Calculations on a sheet of HfZrNb2Se8 (on the lattice of HfZrTi2Se8) with DFT-LDA yield an electronic DOS in a window of about ±0.2 eV centered on the Fermi energy of 0.445 states/eV per atom.
With PBE+D2, we obtain for AlAsCuI (No. 160) an electronic DOS in a window of about ±0.2 eV centered on the Fermi energy of 0.355 states/eV per atom and an average Fermi velocity of 7.244 10⁵ m/s.
Calculations on Ga3Pt2 (No. 164) with AM05 yield an electronic DOS in a window of about ±0.2 eV centered on the Fermi energy of 0.223 states/eV per atom.
With PBE+D3(BJ), we obtain for MoNbSe4 (No. 187) (at 6 GPa) an electronic DOS in a window of about ±0.2 eV centered on the Fermi energy of 0.434 states/eV per atom.